1. Fe1 Ge2 Mn1 (P4/mmm, No. 123): PBEsol density 8.970 g/cm³, mean distance to the nearest neighbour 2.488 Å, lattice constant a 4.073 Å, lattice constant c 2.857 Å, mean distance from the Ge site to its 8 nearest neighbours 2.488 Å
2. C6 Cu3 Fe1 N6 (P-31m, No. 162): PBEsol density of states within about 0.4 eV of the Fermi level 0.470 states/eV per atom, spin polarisation near the Fermi level -34.72 %, largest spin moment on one atom 0.427 μB
3. La2Pt2CuAuZn4 (P-4m2), +0.75% uniaxial strain along [110]: r2SCAN density of states within about 0.2 eV of the Fermi level 0.531 states/eV per atom, energy relative to the unstrained cell -0.068 meV/atom, uniaxial stress, positive in tension 0.005 GPa
4. F3 Np1 (P63/m, No. 176): HSE06 volume 16.2 Å³ per atom